Computed values

harmonic transition-state theory on rev-vdW-DF2 gives C2H2(ads) → 2 CH(ads) on Ir(111) with 3.9 preadsorbed C atoms per nm² (cell cross-section 1.03 nm^2) (remark: this method missed its lab check on clean surfaces' barriers; the search may have missed a lower arrangement of the layer; the barrier may be far too high, as the top wasn't joined to the reactant; no saddle, as the path falls straight to the products) a log10 of the forward rate constant in s⁻¹ at 200 °C of 4.2, a log10 of the forward rate constant in s⁻¹ at 300 °C of 5.7, a log10 of the forward rate constant in s⁻¹ at 400 °C of 6.8 and a log10 of the reverse rate constant in s⁻¹ at 300 °C, per site at unit coverages of 3.5.

harmonic transition-state theory on rev-vdW-DF2 predicts that the reaction CH2NC* + O* → CHNC* + OH* on Mo(111) (remark: this method missed its lab check on barriers) has a log10 of the forward rate constant in s⁻¹ at 200 °C, per site at unit coverages of 2.8, a log10 of the forward rate constant in s⁻¹ at 300 °C, per site at unit coverages of 4.6, a log10 of the forward rate constant in s⁻¹ at 400 °C, per site at unit coverages of 5.8 and a log10 of the reverse rate constant in s⁻¹ at 300 °C, per site at unit coverages of 6.8.

harmonic transition-state theory on RPBE//rev-vdW-DF2 gives the reaction CH3CC* → CH2CC* + H* on Ru(0001) a log10 of the forward rate constant in s⁻¹ at 200 °C of 4.5, a log10 of the forward rate constant in s⁻¹ at 300 °C of 6.0, a log10 of the forward rate constant in s⁻¹ at 400 °C of 7.0 and a log10 of the reverse rate constant in s⁻¹ at 300 °C, per site at unit coverages of 8.1.

harmonic transition-state theory on RPBE//rev-vdW-DF2 predicts that the decomposition step of surface-bound cyclic CCH(O)CH2CH2CCHCHCH to cyclic C(O)CCHCHCHCCH2CH2 plus adsorbed H on Rh(211) has a log10 of the forward rate constant in s⁻¹ at 200 °C of 8.3, a log10 of the forward rate constant in s⁻¹ at 300 °C of 9.3, a log10 of the forward rate constant in s⁻¹ at 400 °C of 10.0 and a log10 of the reverse rate constant in s⁻¹ at 300 °C, per site at unit coverages of 5.1.

harmonic transition-state theory on optB88-vdW//rev-vdW-DF2 predicts that the reaction SiH4* → SiH3* + H* on Si-terminated CoSi2(111) precovered with 3.6 CO per nm² (1.12 nm² cell) (remark: the same calculation in rev-vdW-DF2 missed its lab check on clean surfaces' barriers) has a log10 of the forward rate constant in s⁻¹ at 200 °C of 4.2, a log10 of the forward rate constant in s⁻¹ at 300 °C of 5.5, a log10 of the forward rate constant in s⁻¹ at 400 °C of 6.4, a log10 of the reverse rate constant in s⁻¹ at 300 °C, per site at unit coverages of 4.1 and a base-10 logarithm of the reaction probability per incident gas molecule at 300 °C, if not blocked by the layer of -5.7.

harmonic transition-state theory on r2SCAN+rVV10//rev-vdW-DF2 predicts that the reaction Ti(CH3CH(CH3)O)(CH3C(CH3)O)* → Ti(CH3CH(CH3)O)* + CH3C(CH3)O* on Si-terminated C54-TiSi2(111) (remark: the same calculation in rev-vdW-DF2 missed its lab check on barriers; the barrier may be too low, as DFT didn't follow the whole path) has a log10 of the forward rate constant in s⁻¹ at 200 °C of 4.3, a log10 of the forward rate constant in s⁻¹ at 300 °C of 5.9, a log10 of the forward rate constant in s⁻¹ at 400 °C of 7.0 and a log10 of the reverse rate constant in s⁻¹ at 300 °C, per site at unit coverages of 7.8.

harmonic transition-state theory on rev-vdW-DF2 predicts that the dissociation step C2(a) → 2 C(a) on Al3Ti(110) with an outermost Al layer (remark: this method missed its lab check on barriers; the saddle has no imaginary mode on a rigid slab) has a log10 of the forward rate constant in s⁻¹ at 200 °C of -1.6, a log10 of the forward rate constant in s⁻¹ at 300 °C of 0.8, a log10 of the forward rate constant in s⁻¹ at 400 °C of 2.6 and a log10 of the reverse rate constant in s⁻¹ at 300 °C, per site at unit coverages of 7.1.